ThO2(110) (fluorite type) covered by Sn(100) by r2SCAN+rVV10 → vertical distance across the interface 2.75 Å
Pnma Ru4Si3(001) on Im-3m Mo(110) by r2SCAN+rVV10 → work per unit area to separate the interface into two free surfaces 4.76 J/m², shortest interatomic distance across the interface 2.41 Å, junction contact potential -0.0989 eV
Pnma YScO3(110) on Pnnm FeP2(001), fit 2 by r2SCAN+rVV10 → work per unit area to separate the interface into two free surfaces 1.75 J/m², shortest interatomic distance across the interface 1.67 Å, interface dipole barrier -0.919 eV
Pm(0001) on NbAs2(001) by r2SCAN+rVV10 → work per unit area to separate the interface into two free surfaces 3.73 J/m², shortest interatomic distance across the interface 2.73 Å, junction contact potential -2.07 eV
Zn0.375Cd0.625Se/Hg0.125Zn0.5625Cd0.0625Mg0.25Se on InP(001) by HSE06 + SOC → CBM of Hg0.125Zn0.5625Cd0.0625Mg0.25Se relative to Zn0.375Cd0.625Se 0.224 eV, VBM of Zn0.375Cd0.625Se relative to Hg0.125Zn0.5625Cd0.0625Mg0.25Se 0.0773 eV, calculated bandgap of Zn0.375Cd0.625Se 1.62 eV, calculated bandgap of Hg0.125Zn0.5625Cd0.0625Mg0.25Se 1.92 eV
LaOBr/GeI2 vdW heterojunction by r2SCAN+rVV10 with HSE06 band edges → CBM of LaOBr relative to GeI2 1.21 eV
Sc2O3(110) (bixbyite type) covered by In(101) by r2SCAN+rVV10 → vertical distance across the interface 2.31 Å
Si0.46875Ge0.40625Sn0.125/Si1−xGex (x = 0.96875) heterojunction, coherently strained to (001)-oriented Ge by HSE06 + SOC → CBM of Si0.03125Ge0.96875 relative to Si0.46875Ge0.40625Sn0.125 0.119 eV, VBM of Si0.46875Ge0.40625Sn0.125 relative to Si0.03125Ge0.96875 -0.176 eV, calculated bandgap of Si0.46875Ge0.40625Sn0.125 0.790 eV, calculated bandgap of Si0.03125Ge0.96875 0.733 eV